Calculated properties

As measured, Dy2S3 (Pnma) has a band gap of 1.77 eV (orthorhombic).
Q: What does PBE+D3 give for orthorhombic Dy2S3 (Pnma) (remark: 4f levels left out)?
A: The computed E_gap is 0.7 eV.

As measured, CsTbCdSe3 (Cmcm) has a band gap of 2.67 eV (single crystal, (010) face).
Q: What does HSEsol give for orthorhombic CsTbCdSe3 (Cmcm) (remark: 4f levels left out)?
A: The computed E_gap is 3.0 eV.